| Crystal | Symmetry | System | Functional | Calculated width of the largest electronic gap close to E_F [eV] | Calculated highest occupied to lowest unoccupied eigenvalue gap [eV] |
|---|---|---|---|---|---|
| SSe₆Zn₇ | Imm2 | neutral antisite S on the Se sublattice (site 2 of 3), supercell size: 28 atoms | hybrid DFT (HSE06) | 2.475 | 2.475 |